First-principles data

zinc-blende Si₀.₅Ge₀.₅, Ga_Si-Ga_Si complex, an ordered alloy, charge -1, spin 1/2, about C2v symmetry, nucleus: Ge with 2 Si at 2.37 Å and 2 Ga at 2.44 Å, with the most spin | DD-PBE0 on HSE06 geometries (remark: the cell is far too small for this state; the isotropic part lacks core polarization) | ⁷³Ge Fermi contact hyperfine interaction: 2.08 MHz | uniaxial part (A∥ − A_iso)/2 of the Ge-73 hyperfine tensor: -5.58 MHz
a-InZnO (In:Zn = 1:5), O atom (bonded to 1 In and 3 Zn; to 4 Zn without the defect; 3.56 Å from the defect) at interstitial H (charge -1; as a hydroxyl; nearest metals Zn at 2.3 Å, Zn at 2.3 Å, Zn at 2.5 Å, Zn at 2.5 Å and In at 2.6 Å) | HSE06 on r2SCAN geometries (remark: such values missed their lab check; a learned potential made the glass; it may ionize in a larger cell; metals trap two of the electrons, and in HSE06 such forms are almost never as stable as charge +1) | NQCC C_Q for ¹⁷O: 3.30 MHz
GaAs:Ca (F-43m, [Ca] = 1.4×10²¹ cm⁻³, 6.25% of the Ga sublattice), neutral dopants arranged periodically, cell fixed to the undoped r2SCAN cell | DFT-r2SCAN (remark: not checked against measurements) | Δ(E_VBM − EF) on switching on spin-orbit coupling for the pristine host in the rigid-band approximation (RBA) at the same p-type carrier density: 0.102 eV
ordered In₀.₂₅Al₀.₇₅As (P4̄3m), B_As, ordered alloy, at the chemical-potential limit that minimizes the defect formation energy, μ_B = -0.11 eV and μ_As = -0.78 eV referenced to the elements | r2SCAN with HSE06 band edges (remark: not converged with the cell's size; not checked against measurements) | ΔEf(q = -1) with the Fermi energy at the VBM: 3.66 eV
amorphous NbN with one added P atom, largest-void insertion with ionic relaxation, mean of the per-site values | PBEsol on r2SCAN geometries (remark: not checked against measurements; a learned potential made the glass; the glass settled further at some sites) | solution energy relative to bulk P: 0.58 eV
amorphous In-Ga oxide (In:Ga = 1:1), O atom (bonded to 1 In and 2 Ga; 3.96 Å from the defect) at an O vacancy (charge +2; the missing O was bonded to 3 In; nearest metals In at 2.7 Å, In at 2.7 Å, Ga at 2.8 Å, In at 2.9 Å and In at 3.2 Å) | HSE06 on r2SCAN geometries (remark: such values missed their lab check; a learned potential made the glass) | NQCC C_Q for ¹⁷O: 5.97 MHz
protolytic elimination of CH₄ from InH(CH₃)₂ + H₂ to form InH₂(CH₃) in the gas phase | PBE0-D3(BJ)//ωB97X-D3(BJ) | reaction enthalpy ΔHr (298 K): -38.8 kJ mol⁻¹
bare rutile TiO2(110), ordered monolayer of C6H6O (R-OH → RO* + H*, R = phenyl, H* on a surface anion), 5.23 molecules per nm², 2 per cell | rev-vdW-DF2 (remark: not checked against measurements; sensitive to the slab's thickness; not every molecule is bonded to the surface; protons moved, so the layer isn't quite the equation's product) | ΔE_rxn per molecule (vs uncoated surface + gas, negative if favourable): -1.09 eV | energy change per unit area on reaction of the gas with the uncoated surface (negative if energy is released): -5.7 eV/nm²
P on Si's site near the interface of nitrided SiO2 on the polar faces of 4H-SiC, interface 1 of nitrided SiO₂ on Si-face 4H-SiC (0001), 5.8 Å into the 4H-SiC | TASK (remark: one site in one model; shallow levels aren't counted) | charge state stable throughout the bandgap of 4H-SiC: 1 e
hydrogenated amorphous silicon carbide (SiC:H) with 42% H (modelled as Si40C44H60), reaction Si-CH3 + H2S → Si-SH + CH4 of one molecule with one Si-CH3 bond, at one 1.89 Å bond picked as typical, with the attacked Si bonded to 4 C, and the leaving C to 3 H and 1 Si at angles of 111°, 111° and 112° to the bond | transition-state theory on r2SCAN+rVV10 (remark: not checked against measurements; the glass is a bond-switching model; no tunnelling or back reaction) | log10(A/s⁻¹) at 25 °C (ZPE term included in A): 13.2 | log10 of the reaction rate constant k in s⁻¹ at 400 °C, starting from the molecular precursor state beside the bond: 0.8 | lg r at 400 °C (reaction frequency r per bond in s⁻¹, gas uptake equilibrated at 1 bar): -14.2 | log10(A/s⁻¹) at 400 °C (ZPE term included in A): 13.2 | log10 of the reaction rate constant k in s⁻¹ at 900 °C, starting from the molecular precursor state beside the bond: 6.1 | lg r at 900 °C (reaction frequency r per bond in s⁻¹, gas uptake equilibrated at 1 bar): -5.8
gaseous Ni(vtms)(CO)3, name: tricarbonyl(vinyltrimethylsilane)nickel | ωB97M-V without VV10//ωB97X-D3(BJ) (remark: not checked against measurements) | mean static electronic polarizability ⟨α⟩: 23.4 Å³
SiH₂Cl₂ adsorbed on the Si-terminated (110) face of Mo₃Si after preadsorption of 3.0 CO species per nm², periodic surface cell of 1.35 square nanometres | RPBE//rev-vdW-DF2 (remark: the same calculation in rev-vdW-DF2 missed its lab check on clean surfaces; an adsorbed state may be short-lived; it may split as it lands) | adsorbate binding energy (negative = attractive): -0.64 eV | change in adsorption energy relative to the clean surface (positive = weaker binding): 0.13 eV
MFM capacitor at 0 V (ferroelectric: tetragonal P4mm PbZr₀.₅Ti₀.₅O₃ (001), both electrodes: Rh (001)), 16 cation planes thick, ending in (Zr,Ti)O2 below and PbO above, ordered alloy, fcc Rh strained to fit the film, single domain | TASK on r2SCAN+rVV10 geometries (remark: not checked against measurements; the electrode is strained by up to 6.0%; an interface reacted; such voltages were far off in lab checks, mostly with the wrong sign) | built-in potential difference at zero D field (electron SBH, top minus bottom): 0.05 V
protolytic elimination of HF from WOCl₃F + HCl to form WOCl₄ in the gas phase | ωB97X-D3(BJ) | activation entropy at 298 K and 1 bar relative to the separated reactants on the singlet surface: -157.1 J/(mol K) | zero-point energy correction to the activation enthalpy from separated reactants (singlet pathway): 2.2 kJ mol⁻¹
cyclo[C(CH3)(NCH3)N(CH3)SiH] adsorbed on Ni/Si-terminated NiSi(010) (axes b < a < c) | rev-vdW-DF2 (remark: this method missed its lab check; some starts fell apart, so it may be short-lived) | ΔE_form (ref. CH₄(g), NH₃(g), SiH₄(g), H₂(g)): 2.54 eV
amorphous SiO₂ with one OH group per six Si atoms (Si₃₆O₇₅H₆ model), one NO molecule, most favorable site in one cell, center to nearest glass atom 3.19 Å before insertion, shortest contact after insertion 2.99 Å for N–O, no thermal motion | r2SCAN+rVV10 (remark: the glass is a bond-switching model; the search can miss sites where the gas takes an electron or reacts) | atoms-in-molecules (AIM) net molecular charge: -0.01 e | fraction of the gas-phase spin moment remaining localized on the molecule: 0.99 | intramolecular bond distance: 1.165 Å | maximum host-atom displacement: 0.05 Å | host strain energy: 0.00 eV
aqueous equilibrium [Ce(H2O)8]³⁺ + C8H4O4²⁻ ⇌ [Ce(C8H4O4)(H2O)8]⁺, ligand, in any protonation state: phthalate | r2SCAN-D4/SMD//B3LYP-D4 with no outer waters (remark: the same calculation in ωB97M-V/SMD missed its lab check; the method's mean absolute error on like measurements is 10.1 log units; Ce's f orbital was held fixed, which can move it by several kJ/mol) | log stability constant (log₁₀ K) at 25 °C: 14.2
α-germanium, Mn_Ge, at the measured lattice, charge -1, spin 2, about Cs symmetry, nucleus: Ge with 4 Ge at 2.43 to 2.45 Å, 4.04 Å from the atom with the most spin | PBEsol on HSE06 geometries (remark: the isotropic part lacks core polarization) | ⁷³Ge Fermi contact hyperfine interaction: -5.01 MHz | uniaxial part (A∥ − A_iso)/2 of the Ge-73 hyperfine tensor: -0.16 MHz
Al on Ga's site near the interface of amorphous Al2O3 on amorphous InGaZnO4, 0.3 Å into the amorphous InGaZnO4 from interface 2, at a site bonded to 5 O | DFT-HSE06 (remark: one site in one model; this method missed its lab check) | isotropic part of the 17O hyperfine tensor at the atom with the largest spin, charge state +1: -63.3 MHz
a-GaZnO (Ga:Zn = 1:2), O atom (neighbours Zn at 1.87 Å (which has 4 O), Zn at 1.88 Å (4 O), Zn at 1.93 Å (4 O); 2.84 Å from the defect) at an O vacancy with one H 3.9 Å away (charge -1; as H on metal; the missing O was bonded to 4 Zn; the metals nearest to the vacant site are Zn at 1.6 Å, Zn at 1.8 Å, Zn at 1.9 Å, Zn at 2.1 Å and Zn at 2.9 Å) | DFT-r2SCAN (remark: such values missed their lab check; a learned potential made the glass; it may ionize in a larger cell; metals trap two of the electrons, and in HSE06 such forms are almost never as stable as charge +1) | NQCC C_Q for ¹⁷O: 4.36 MHz | ηQ: 0.58
near-interface O vacancy in HfO₂/Ge(001), 1.2 Å into the amorphous HfO2 from interface 1, the upper (001) face of Ge against HfO2, total charge +1, reaction: H in the O vacancy → the vacancy + H on a nearby anion | HISS (remark: one path at one site in one model; the products have a lower arrangement; not checked against measurements) | ETS − EFS: 0.58 eV | energy change of the reaction (products minus reactants): -0.15 eV
Au/Ag(110) (single adatom) | RPBE (remark: the same calculation in r2SCAN+rVV10 missed its lab check on barriers) | minimum activation energy for surface diffusion by hopping: 0.307 eV | hopping diffusion barrier along the second easiest direction: 0.706 eV | energy barrier for the exchange mechanism with a surface atom: 0.242 eV
In–Sb bond oxidation in In(OH)₂(H₂O)-SbH₂ (InSb cluster model) by aqueous Br₂, 3 extra explicit H2O, [etchant] = 1 M, one-step oxidation, not the lowest path found | PBE0-D3(BJ)/SMD//B3LYP-D4 (remark: this method missed its lab check; the metal has fewer neighbors than in many solids, so may react far more easily than its film; the metal may hold too few waters; ωB97M-V's barriers on metals are below measured ones) | Δ‡G at 25 °C (greatest increase from the reactants or any preceding local minimum): 0.0 kJ mol⁻¹
Al(acac)I2 adsorbed on Al-terminated Ni2Al3(10-11), acac: acetylacetonate | rev-vdW-DF2 (remark: this method missed its lab check; some starts fell apart, so it may be short-lived) | adsorbate binding energy (negative = attractive): -2.90 eV | formation energy E_f with respect to solid aluminum and gaseous CH₄, H₂O, HI and H₂: -1.49 eV